{"compound": "SnGe5Si2", "space_group": "P3m1, No. 156", "system": "As_Sn center, 1 in 4", "method": "DFT (PBE)", "unit-cell parameter a [Å]": 4.073, "unit cell dimension c [Å]": 13.43, "average of the 4 shortest interatomic distances from the doping site [Å]": 2.535, "change in average atomic volume [%]": -0.895}
{"compound": "WCTe", "space_group": "Cmc2_1, No. 36", "method": "PBE+D3(BJ)", "unit-cell parameter a [Å]": 2.962, "unit cell dimension c [Å]": 4.823, "mass per unit volume [g cm⁻³]": 10.88, "mean distance to the closest neighbouring atom [Å]": 2.221, "mean interlayer d-spacing [Å]": 6.913}
{"compound": "Au4In3Sn", "space_group": "Pmm2, No. 25", "system": "Ag_Au center (next to 2 Au, 3 In and 4 Sn), 6.25% Ag", "method": "DFT (PBE)", "unit-cell parameter a [Å]": 3.760, "lattice parameter b [Å]": 4.376, "unit cell dimension c [Å]": 10.74, "average of the 9 shortest interatomic distances from the doping site [Å]": 2.988, "change in average atomic volume [%]": -0.131}
{"compound": "Ru5Rh", "space_group": "Pmm2, No. 25", "system": "Pt_Ru center (site 4 of 7), 5% Pt", "method": "DFT (PBE)", "unit-cell parameter a [Å]": 2.727, "lattice parameter b [Å]": 12.91, "unit cell dimension c [Å]": 4.728, "average of the 12 shortest interatomic distances from the doping site [Å]": 2.713, "change in average atomic volume [%]": 0.541}
{"compound": "TiSiC2", "space_group": "P6_3mc, No. 186", "system": "Sb_Si center, 12.5% Sb", "method": "DFT (PBE)", "unit-cell parameter a [Å]": 3.259, "unit cell dimension c [Å]": 10.59, "average of the 4 shortest interatomic distances from the doping site [Å]": 2.128, "change in average atomic volume [%]": 2.969}
{"compound": "Ta2NbC3", "space_group": "C2/m, No. 12", "method": "DFT (PBEsol)", "unit-cell parameter a [Å]": 13.71, "lattice parameter b [Å]": 3.142, "unit cell dimension c [Å]": 6.286, "mass per unit volume [g cm⁻³]": 12.37, "mean distance to the closest neighbouring atom [Å]": 2.212, "lattice parameter β (conventional cell) [°]": 103.3}
{"compound": "K2TaNbO6", "space_group": "R3m", "method": "DFT (PBEsol)", "unit-cell parameter a [Å]": 5.644, "unit cell dimension c [Å]": 13.84, "mass per unit volume [g cm⁻³]": 5.845, "mean distance to the closest neighbouring atom [Å]": 2.095, "K–neighbour distance averaged over the 12 closest atoms [Å]": 2.824}
{"compound": "rock-salt NaCl", "space_group": "Fm-3m", "method": "DFT (PBEsol)", "unit-cell parameter a [Å]": 5.589, "experiment": "a = 5.639 Å (sodium chloride structure, 298 K)"}
{"compound": "TaNbC2", "space_group": "P-6m2, No. 187", "method": "DFT-LDA", "unit-cell parameter a [Å]": 3.008, "unit cell dimension c [Å]": 5.682, "mass per unit volume [g cm⁻³]": 11.11, "mean distance to the closest neighbouring atom [Å]": 2.241, "shortest interatomic distance d_min [Å]": 2.238}
{"compound": "Hf3TiS8", "system": "sheet", "method": "r2SCAN meta-GGA", "unit-cell parameter a [Å]": 6.214, "lattice parameter b [Å]": 7.182, "mean distance to the closest neighbouring atom [Å]": 2.487, "geometric thickness (center to center of the outermost atoms) [Å]": 2.893, "Hf–neighbour distance averaged over the 6 closest atoms [Å]": 2.533}
{"compound": "In2Al2P3As", "space_group": "Pm, No. 6", "system": "Te_As center, 1 in 4", "method": "r2SCAN meta-GGA", "unit-cell parameter a [Å]": 7.044, "lattice parameter b [Å]": 4.052, "unit cell dimension c [Å]": 7.119, "average of the 4 shortest interatomic distances from the doping site [Å]": 2.764, "change in average atomic volume [%]": 1.695}
{"compound": "In2Al5P7", "space_group": "Cm, No. 8", "system": "Ge_Al center (site 5 of 5), 1 in 15", "method": "DFT (PBE)", "unit-cell parameter a [Å]": 6.909, "lattice parameter b [Å]": 3.989, "unit cell dimension c [Å]": 22.91, "average of the 4 shortest interatomic distances from the doping site [Å]": 2.474, "change in average atomic volume [%]": 0.440}